First-principles data

Cu3Se2 [R32], +1.2% biaxial strain in the (0001) plane / DFT-r2SCAN / density of states within about 0.2 eV of the Fermi level: 0.797 states/eV per atom / energy relative to the unstrained cell: 0.747 meV/atom / mean in-plane stress, positive in tension: 0.957 GPa